With MACE-MPA-0 (machine-learned potential), we obtain for the (010) surface plane of W3MoSi8 [Cmmm, no. 65] (11.8 Å slab) a surface energy of 2.24 J/m².
Calculations on a (001) film of PbS (about 12 Å thick, with Cd for the outermost Pb) with optB86b-vdW yield an ionization potential of 5.06 eV.
Calculations on InGaN2 [P3m1] with DFT-PBEsol yield a lattice constant a of 3.354 Å and a lattice constant c of 5.501 Å.
Calculations on HfZrSn4S8Se4 [Cm, no. 8] with PBE+D3(BJ) (remark: doubtful) yield a mean electron effective mass of 0.51 electron masses.